The reaction MoOCl4 → MoCl4* + O* at a full inhibitor layer of butanal (bound by butanal → C4H7O* + ½ H2; 5.9 per nm²) on bare Mo(110) surface (1.54 nm² of surface per supercell) was studied in r²SCAN+rVV10 (remark: not checked against measurements; a product has no bond to the surface, and might desorb), where its reaction energy to the adsorbed products, relative to the separated reactants equals -1.98 eV.
wurtzite AlN with 16.7% Ga and 16.7% Lu on the cation sublattice (fully relaxed, single Al32Ga8Lu8N48 SQS, single domain) was studied in HSE (remark: not checked against measurements), where its piezoelectric stress coefficient e33 equals 1.71 C/m2, its piezoelectric stress coefficient e31 equals -0.62 C/m2, its piezoelectric stress coefficient e15 equals -0.32 C/m2 and its effective piezoelectric stress coefficient e31,f of a clamped film equals -1.31 C/m2.
Hf(OMe)4 adsorbed on W(110), with half a layer of O in threefold hollows (2×1) (coverage 0.88 per nm², intact) was studied in rev-vdW-DF2, where its d_min(Hf_ads-O_surf) equals 2.16 Å.
Within rev-vdW-DF2, the surface reaction Ti(CH3CH(CH2)CH3)F3(ads) → Ti(CH3C(CH2)CH3)F3(ads) + H(ads) on Al-terminated Al3Ti(110) (remark: the barrier may be too low, as DFT didn't follow the whole path) is found to have a transition-state C–H bond length for the bond being broken of 1.46 Å, an imaginary frequency of the transition state (magnitude, rigid slab) of 469 cm-1, a net charge on the adsorbate at the saddle point (Bader partitioning) of -1.58 e and a ZPE(TS) − ZPE(reactant state) of -0.13 eV.
Within ωB97M-V//ωB97X-D3(BJ), the gas-phase dissociative electron attachment e⁻ + InMe(OH) → InMe⁻ + OH (remark: not checked against measurements) is found to have a thermodynamic threshold (T = 0 K) of 2.34 eV.
A Zn atom (neighbours O at 1.91, 1.96, 2.02 and 2.08 Å; nearest metal In at 3.06 Å; 2.66 Å from the defect) at interstitial H (charge +1; as a hydroxyl; nearest metals In at 2.5 Å, In at 2.7 Å, Zn at 2.7 Å, In at 2.9 Å and In at 3.1 Å) in In-Ga-Zn oxide (amorphous, 10:1:1 metal atomic ratio) was studied in LAK ΔSCF on r²SCAN geometries (remark: not checked against measurements; a learned potential made the glass; without the cell's charged background, about 0.2 eV higher per unit of positive charge), where its zinc 2p core-level binding energy minus its mean value in the film without defects equals 0.51 eV.
Hf1 O2 (P21/c, monoclinic) (baddeleyite cell with a < b < c and monoclinic angle 100°, strained equibiaxially in tension in (001), out-of-plane dimension free to relax) was studied in r²SCAN, where its lowest Christoffel eigenvalue ρv² over all propagation directions (5.5% biaxial strain) equals 43.4 GPa.
The reaction Ti-O + H2O → Ti-OH + H-O of one molecule with one Ti-O bond in amorphous SrTiO3 (at one 1.8 Å bond picked for a low transition state, with the attacked Ti bonded to 5 O, and the leaving O to 1 Ti and 3 Sr at angles of 94°, 105° and 156° to the bond) was studied in PBE0-D3(BJ) on r²SCAN+rVV10 geometries (remark: a learned potential made the glass; the molecule splits at another bond first; the attacked bond doesn't fully break), where its theoretical band gap Eg of the simulation cell (Γ point, product) equals 5.52 eV.
Within HSE06 on r²SCAN geometries, the (111) CTB in B1 P1 (F-43m, cubic) (rotational twin, periodic images 34 Å apart) (remark: not checked against measurements; a shift away from the gap comes only from the repetition) is found to have a theoretical bandgap narrowing of -0.032 eV, a valence band edge shift with respect to the perfect crystal of 0.025 eV and a conduction band minimum relative to that of the pristine bulk of 0.057 eV.
Within PBE0-D3(BJ)//ωB97X-D3(BJ), gaseous Nb(NtBu) (name: (tert-butylimido)niobium) (remark: the doublet is spin-contaminated, so the true gap may differ much) is found to have a ΔE_elec (doublet − quartet) of 0.41 eV.
Within HSE06-D3(BJ)//r²SCAN+rVV10, the etch step (*O)2SiF2 + CF2(g) → (*O)SiF2-CF2-*O (CF2 inserting into the Si-O back bond) on α-quartz SiO2(0001) with 9.7 F per nm² (1.44 nm² cell) (remark: one edge is a state of the slab's back) is found to have a theoretical Eg of the thin slab before reaction, surface states included of 7.75 eV, a slab valence band maximum (VBM) including surface states, relative to vacuum, before reaction of -10.33 eV, a LUMO level of the slab before the etch step (E_vac = 0) of -2.58 eV, a theoretical electronic gap of the thin slab model at the TS geometry, counting surface states of 7.14 eV and a theoretical band gap of the thin slab with adsorbed products, including surface states of 7.29 eV.
An In atom (neighbours O at 2.04, 2.08, 2.10, 2.11 and 2.25 Å; nearest metal Zn at 3.11 Å; 5.04 Å from the defect) at an O vacancy (charge +1; the missing O was bonded to 1 In, 1 Ga and 1 Zn; nearest metals Ga at 1.9 Å, Zn at 2.4 Å, In at 2.5 Å, Zn at 2.9 Å and In at 3.5 Å) in In-Ga-Zn oxide (amorphous, 4:2:3 metal atomic ratio) was studied in r²SCAN (remark: not checked against measurements; a learned potential made the glass; it may ionize in a larger cell; this method's Ga and In couplings were 30 to 70% too small in two measured radicals; the isotropic part lacks core polarization; this form is never the stable one in HSE06), where its isotropic ¹¹⁵In HFCC equals 137 MHz, its smallest-magnitude principal value of the ¹¹⁵In hyperfine tensor equals 134 MHz, its second-strongest principal hyperfine coupling to the indium-115 nucleus equals 134 MHz and its largest-magnitude principal value of the ¹¹⁵In hyperfine tensor equals 142 MHz.